Computed values

crystal; symmetry; system; theory; remark; result
TaNb2Ru5; Pbam; -; PBEsol; -; density of states N(E) averaged over approximately EF ± 0.4 eV 0.592 states/eV per atom
CaF2-type NiSi2; -; Mn dopant on a Si site, 1 in 16; GAM; -; "density of states N(E) averaged over approximately EF ± 0.4 eV 0.251 states/eV per atom; spin polarisation in the vicinity of the Fermi level -2.83 %; total spin moment per cell 4.185 Bohr magnetons; largest local magnetic moment (spin contribution) 3.665 Bohr magnetons"
Zr2NbPt9; P4/mmm; neutral Nb on the Pt site (site 4 of 4), 24-atom cell; HSE03; doubtful: the average over energy may be far from the value at the Fermi level itself, and can even change the other way; density of states N(E) averaged over approximately EF ± 0.4 eV 0.319 states/eV per atom
FeNbF6; Fm-3m; neutral Nb vacancy, 32-atom cell; PBEsol; -; "density of states N(E) averaged over approximately EF ± 0.4 eV 0.334 states/eV per atom; spin polarisation in the vicinity of the Fermi level -52.94 %; total spin moment per cell 16.99 Bohr magnetons"
Cu3AsS4; P-43m; Pt dopant on a Cu site, 1 in 12; PBEsol; -; density of states N(E) averaged over approximately EF ± 0.4 eV 0.407 states/eV per atom
Ni3Au2In2; R-3m; Ga substituting for In, 25% Ga; PBEsol; -; density of states N(E) averaged over approximately EF ± 0.4 eV 0.587 states/eV per atom
Mg2HfZrRh4; P4/mmm; neutral Rh vacancy, 32-atom cell; PBEsol; -; density of states N(E) averaged over approximately EF ± 0.4 eV 0.408 states/eV per atom
RhPt5; P4/mmm; Cu substituting for Pt (site 3 of 3), 1 in 45; r²SCAN+SOC; -; density of states N(E) averaged over approximately EF ± 0.4 eV 1.365 states/eV per atom
Ta3Mo; I4/mmm; -; PBEsol; -; density of states N(E) averaged over approximately EF ± 0.4 eV 1.061 states/eV per atom
Zr2Rh2In; P4/mbm; neutral Rh on the In site, 30-atom cell; HSE06; -; density of states N(E) averaged over approximately EF ± 0.4 eV 0.527 states/eV per atom
Ba3Au4In2; C2/m; -; r2SCAN; -; density of states N(E) averaged over approximately EF ± 0.4 eV 0.585 states/eV per atom
Nb3Mo13; Pm-3m; neutral Nb vacancy, 32-atom cell; HSE06; -; density of states N(E) averaged over approximately EF ± 0.4 eV 0.514 states/eV per atom
Ca9Bi3N2; P-3m1; neutral C interstitial defect, 28-atom cell; PBEsol; doubtful: the average over energy may be far from the value at the Fermi level itself, and can even change the other way; density of states N(E) averaged over approximately EF ± 0.4 eV 0.184 states/eV per atom
Ba2Sr3Ca4; C2/m; neutral Ca vacancy (next to 2 Ba, 4 Ca and 6 Sr), 36-atom cell; HSE06; -; density of states N(E) averaged over approximately EF ± 0.4 eV 1.089 states/eV per atom
Hf3S5Te; P3m1; Cl substituting for S (site 3 of 5), 1 in 20; r²SCAN+D3(BJ); -; density of states N(E) averaged over approximately EF ± 0.4 eV 0.258 states/eV per atom
Y3Ru2Al9; Immm; neutral Al vacancy (8-fold site), 28-atom cell; r2SCAN; doubtful: the average over energy may be far from the value at the Fermi level itself, and can even change the other way; density of states N(E) averaged over approximately EF ± 0.4 eV 0.487 states/eV per atom
delta-Al3Ni2; -; Fe dopant on a Ni site, 1 in 18; r²SCAN+rVV10; -; density of states N(E) averaged over approximately EF ± 0.4 eV 0.323 states/eV per atom
Mg2Nb16C9; Cm; far pair; r²SCAN+rVV10; -; density of states N(E) averaged over approximately EF ± 0.4 eV 0.502 states/eV per atom
Sr2AgGe2; C2/m; neutral Ge self-interstitial, 30-atom cell; HSEsol; -; density of states N(E) averaged over approximately EF ± 0.4 eV 0.265 states/eV per atom
L12 TiIr3; Pm-3m; Y dopant on a Ti site, 1 in 8; r2SCAN; -; density of states N(E) averaged over approximately EF ± 0.4 eV 0.751 states/eV per atom
SrHfIr2Al; I-4m2; -; r²SCAN+SOC; -; density of states N(E) averaged over approximately EF ± 0.4 eV 0.497 states/eV per atom
Ni5InP; P4/mmm; neutral Ni vacancy (12-fold site), 28-atom cell; OFR2; -; density of states N(E) averaged over approximately EF ± 0.4 eV 0.456 states/eV per atom
NiCu3O6; Cmmm; -; HSE06; -; "density of states N(E) averaged over approximately EF ± 0.4 eV 0.021 states/eV per atom; spin polarisation in the vicinity of the Fermi level -29.24 %; largest local magnetic moment (spin contribution) 1.092 Bohr magnetons"
La3ScO; R-3m; S dopant on an O site, 1 in 7; LDA; -; density of states N(E) averaged over approximately EF ± 0.4 eV 1.041 states/eV per atom